DFT results

| Compound | Space group | Method | Result |
|---|---|---|---|
| rhombohedral MgSc₂HfS₆ | R3 | r2SCAN meta-GGA | in-plane (ab) electron effective mass 1.1 m_0; electron effective mass along c 3.1 m_0 |
| Tl2Ni(SeO3)2 | C2/m | r2SCAN+U+rVV10 | effective electron mass at 4° to the a direction 11 m_0; electron effective mass along the b axis 29 m_0 |
| monoclinic KTl₃(SeO₃)₂ | C2/m | r2SCAN meta-GGA | electron effective mass along the b axis 0.55 m_0; effective electron mass at 8° to the a direction 0.74 m_0; electron effective mass at 8° from c* 1.5 m_0 |
| tetragonal Tl₂VF₄ | I4/mmm | r2SCAN+U | in-plane (ab) electron effective mass 0.48 m_0; electron effective mass along c 0.66 m_0 |
| orthorhombic Pb₃UO₆ | Pnma | r2SCAN meta-GGA | electron effective mass along the b axis 7.3 m_0; electron effective mass along c 13 m_0; m_e*[100] 28 m_0 |
| orthorhombic Mg₃PtH₆ | Cmc2₁ | r2SCAN meta-GGA | electron effective mass along the b axis 0.73 m_0; m_e*[100] 0.84 m_0; electron effective mass along c 3.9 m_0 |
| NaSrMg2F7 | Imma | r2SCAN meta-GGA | electron effective mass along the b axis 0.54 m_0; m_e*[100] 0.55 m_0; electron effective mass along c 0.56 m_0 |
| orthorhombic GdBiCr₂O₈ | Imm2 | r2SCAN+U | electron effective mass along c 1.8 m_0; m_e*[100] 3.4 m_0; electron effective mass along the b axis 4.9 m_0 |
| monoclinic copper chromium thiophosphate | P2₁/c | r2SCAN+rVV10 | electron effective mass along the b axis 4.1 m_0; effective electron mass at 3° to the a direction 8.2 m_0 |
| C21H15FO | C2 | r2SCAN+rVV10 | electron effective mass at 18° from the normal to the bc plane 1.6 m_0; effective mass of electrons at an angle of 18° to the crystallographic c axis 2.4 m_0; electron effective mass along the b axis 5.4 m_0 |
| rhombohedral NiGaF₆ | R3̄ | r2SCAN+U | in-plane (ab) electron effective mass 16 m_0 |
| orthorhombic magnesium zirconium trioxide | Pnma | r2SCAN meta-GGA | electron effective mass along the b axis 1.1 m_0; m_e*[100] 1.5 m_0; electron effective mass along c 1.6 m_0 |
| monoclinic C₁₅H₁₇NO₃ | P2₁ | r2SCAN+rVV10 | effective electron mass at 4° to the [101] direction 2.1 m_0; effective electron mass at 3° to the [101̄] direction 4.8 m_0; electron effective mass along the b axis 5.4 m_0 |
| monoclinic FeAs₄ | C2/m | r2SCAN meta-GGA | electron effective mass at 9° from the normal to the bc plane 0.29 m_0; electron effective mass along the b axis 0.33 m_0; effective mass of electrons at an angle of 9° to the crystallographic c axis 0.93 m_0 |
| AgMnV2O7 | C2 | r2SCAN+U | electron effective mass along the b axis 1.9 m_0; effective electron mass at 18° to the [101] direction 2.7 m_0; effective electron mass at 7° to the [101̄] direction 13 m_0 |
| BiCrNbO6 | Cmm2 | r2SCAN+U | m_e*[100] 0.79 m_0; electron effective mass along the b axis 0.82 m_0; electron effective mass along c 1.2 m_0 |
| monoclinic Cs₂Pa₃IrO₁₂ | C2/m | r2SCAN meta-GGA | electron effective mass along the b axis 2.9 m_0; m_e*[100] 3.7 m_0 |
| orthorhombic KCuHfSe₂S | Cmcm | r2SCAN meta-GGA | m_e*[100] 0.22 m_0; electron effective mass along c 3.1 m_0; electron effective mass along the b axis 6.4 m_0 |
| orthorhombic KFe₃F₉ | Amm2 | r2SCAN+U | m_e*[100] 38 m_0; electron effective mass along c 39 m_0 |
| tetragonal K₂NaNbOF₅ | I4mm | r2SCAN meta-GGA | in-plane (ab) electron effective mass 29 m_0; electron effective mass along c 14 m_0 |
| orthorhombic Na₂CdF₄ | Pbam | r2SCAN meta-GGA | electron effective mass along c 0.53 m_0; electron effective mass along the b axis 0.57 m_0; m_e*[100] 0.60 m_0 |
| orthorhombic Ca₂MgSbAs | Cmc2₁ | r2SCAN+rVV10 | m_e*[100] 0.15 m_0; electron effective mass along c 1.0 m_0; electron effective mass along the b axis 1.1 m_0 |
| trigonal CsInMo₂O₈ | P3̄m1 | r2SCAN meta-GGA | in-plane (ab) electron effective mass 3.6 m_0 |
| CsMnInF6 | Imma | r2SCAN+U | electron effective mass along the b axis 0.57 m_0; m_e*[100] 0.62 m_0; electron effective mass along c 0.64 m_0 |
| orthorhombic Co₃OF₅ | Amm2 | r2SCAN+U | electron effective mass along c 8.9 m_0; m_e*[100] 42 m_0 |
| orthorhombic AgPtGaO₄ | Imma | r2SCAN meta-GGA | electron effective mass along c 0.47 m_0; m_e*[100] 0.50 m_0; electron effective mass along the b axis 0.80 m_0 |
| monoclinic C₁₁H₁₅N₅O₆ | P2₁ | r2SCAN+rVV10 | m_e*[100] 5.8 m_0; electron effective mass along the b axis 17 m_0 |
| monoclinic Na₂BiSnCl₈ | P2/m | r2SCAN+rVV10 | effective electron mass at 5° to the [101] direction 2.9 m_0; electron effective mass along the b axis 15 m_0; effective electron mass at 8° to the [101̄] direction 27 m_0 |
| triclinic C₁₄H₁₆CuN₈O₁₀ | P1̄ | r2SCAN+rVV10 | effective electron mass m*_e (∥ [11̄1]) 1.7 m_0; effective electron mass at 16° to the [101̄] direction 25 m_0 |
| monoclinic K₂Li₂SrF₇ | C2/m | r2SCAN meta-GGA | effective mass of electrons at an angle of 19° to the crystallographic c axis 20 m_0; electron effective mass along the b axis 25 m_0 |
| rhombohedral RbGdTe₂ | R3̄m | r2SCAN+rVV10 | in-plane (ab) electron effective mass 0.56 m_0; electron effective mass along c 0.89 m_0 |
| hexagonal Cs₅LiAs₂ | P6₃/mmc | r2SCAN+rVV10 | in-plane (ab) electron effective mass 0.28 m_0; electron effective mass along c 0.25 m_0 |